When the Mg_Al–F_O complex in theta-Al2O3 (charge +1, spin 1/2, on the O site with 3 Al at a mean 1.83 Å and the Al site with 6 O at a mean 1.93 Å, about C1 symmetry, nucleus: Mg with 5 O at 1.93 to 2.10 Å and 1 F at 2.13 Å, part of the defect, 2.1 Å from the atom with the most spin) is calculated with r2SCAN on HSE06 geometries (remark: HSE06, which gave the structure, may spread the hole too far; the isotropic part lacks core polarization), the isotropic ²⁵Mg hyperfine coupling a is 1.80 MHz and the axial ²⁵Mg hyperfine coupling b (A∥ = a + 2b) is -0.16 MHz.
We ran r2SCAN on HSE06 geometries on the H_i–Al_Mg complex in MgO (charge +1, spin 1/2, about Cs symmetry, nucleus: Mg with 1 H at 1.87 Å and 6 O at 2.07 to 2.20 Å, 1.87 Å from the atom with the most spin, mean of 2 alike) (remark: this charge is never the stable one; the isotropic part lacks core polarization) and found that its isotropic ²⁵Mg hyperfine coupling a is 1.73 MHz and its axial ²⁵Mg hyperfine coupling b (A∥ = a + 2b) is -0.71 MHz.
We ran r2SCAN on HSE06 geometries on a pair made of a vanadium atom occupying a Si lattice site and a Mg atom occupying a Si lattice site in 4H-SiC [P6_3mc, #186] (4H polytype, charge -2, spin 1/2, on the quasi-cubic site of Si and the quasi-cubic site of Si, about C1 symmetry, nucleus: Mg with 4 C at 2.08 to 2.11 Å, part of the defect, 3.04 Å from the atom with the most spin) (remark: the isotropic part lacks core polarization) and found that its isotropic ²⁵Mg hyperfine coupling a is 0.94 MHz and its axial ²⁵Mg hyperfine coupling b (A∥ = a + 2b) is 0.30 MHz.